With r²SCAN+rVV10, we obtain for monoclinic HfTe5 (Cm) a modulus of rigidity of 15.0 GPa, a Young modulus of 36.9 GPa, a Poisson ratio of 0.23, a D_calc of 6.97 g cm⁻³, a B of 19.9 GPa and an A^U of 3.3. Experiment gives HfTe5 (Cmcm) a density of 6.806 g/cm³ (298 K, pycnometry).
Calculations on orthorhombic La2NiRu2 (Immm) with r²SCAN yield a 4d orbital population per Ru atom (occupied states) of 7.3 and an EF-referenced center of mass of the occupied Ru 4d partial DOS of -2.39 eV.
Calculations on tetragonal SrPtCuAs2 (P4/nmm) with r²SCAN yield a ρλ product along the least favorable axis of 46.9 ×10⁻¹⁶ Ω m².
With r²SCAN, we obtain for tetragonal Y4ZrP5 (I4/mmm) an absorption cross section per particle volume (C_abs/V) for a small sphere immersed in water, 400 to 700 nm of 13 μm²/μm³ and an absorption cross section per particle volume (C_abs/V) for a small sphere immersed in water, 700 to 1350 nm of 6.1 μm²/μm³.
Calculations on CuZn3 (P63/mmc) with r²SCAN yield a modulus of rigidity of 57.4 GPa, a Young modulus of 148 GPa, a Poisson ratio of 0.29, a D_calc of 8.22 g cm⁻³, a B of 116 GPa and an A^U of 0.10.
Calculations on Sc2GeTe (R3m) with r²SCAN yield a calculated band gap including spin-orbit coupling of 0.00 eV.
With r²SCAN, we obtain for Ca3ScPt4 (P4/mmm) a C11 of 112 GPa, a C12 of 82.4 GPa, a C13 of 70.3 GPa, a C33 of 125 GPa, a C44 of 40.1 GPa and a C66 of 41.4 GPa.
With r²SCAN+U, we obtain for monoclinic Ag3PuCl2F6 (C2/m) a Drude plasma frequency of 0.34 eV, a root-mean-square Fermi velocity of 0.67 ×10⁵ m/s, a product of electrical resistivity ρ and carrier mean free path λ of 416 ×10⁻¹⁶ Ω m², a lowest plasma frequency ωp of 0.23 eV, a maximum plasma energy ħω_p of 0.41 eV and a ρλ along the most favorable axis of 325 ×10⁻¹⁶ Ω m².
Calculations on triclinic LiMn2O2(PO4)2 (P1) with r²SCAN+U shifted to the HSE06 gap yield a calculated excess of the optical onset over the energy gap of 0.06 eV, a photon energy hν at the 10 per micron onset of direct absorption of 2.69 eV, an α at 589 nm (direct transitions only) of 0.00 per μm and an ideal solar cell efficiency for a 0.5 μm thick absorber with direct absorption only of 8.9 %.
Calculations on orthorhombic RhAuGa4 (Imma) with r²SCAN yield an imaginary dielectric function ε2 (interband only) at 3 eV of 14 and an imaginary dielectric function ε2 (interband only) at 5 eV of 4.9.
Calculations on tetragonal Li4TcH5 (I4/m) with r²SCAN+SOC yield a VB spin splitting of 0.00 meV, a valence-band spin-splitting constant of 0.00 eV Å, a conduction-band spin splitting of 0.00 meV and a SOC-induced spin-splitting parameter α (conduction band) of 0.00 eV Å.
Calculations on trigonal BaSiTeO6 (P312) with r²SCAN yield a 5p orbital population per Ba atom (occupied states) of 5.9, a centroid of the occupied Ba 5p PDOS (E_VBM = 0) of -9.62 eV, a 3p orbital population per Si atom (occupied states) of 0.9, a centroid of the occupied Si 3p PDOS (E_VBM = 0) of -4.19 eV, a 5s orbital population per Te atom (occupied states) of 0.8 and a centroid of the occupied Te 5s PDOS (E_VBM = 0) of -9.13 eV.